With PBEsol ΔSCF on r²SCAN+rVV10 geometries, we obtain for a surface Zr atom (bonded to 6 O, and to N of the adsorbate; 1.5 Å below the adsorbate-free surface's top heavy atom) beside intact adsorbed SiH2(NEt2)2 on hydroxylated m-ZrO2(-111) at a bridging OH coverage of 4.5 nm⁻² (at a coverage of 0.75/nm²) (remark: its lab check passed, but had no case like this; its calibration, in a metal, may not carry over; a bond of the surface opens; less sure for a transition metal in a compound) a Zr 3d5/2 BE (vs. E_vac of the adsorbate-free surface, one-point calibration to experiment) of 185.60 eV.